Compound; Case; Method; Nearest-neighbor S-Ni distance (shortest) [Å]; Nearest-neighbor S-Al distance (shortest) [Å]; GB expansion along the plane normal, referenced to the clean GB [Å]
substitutional S on the Ni site at the Σ5(310)[001] symmetric tilt grain boundary of CsCl-type NiAl; solute coverage 1.29 atoms/nm²; DFT-r2SCAN; 2.16; 2.33; 0.09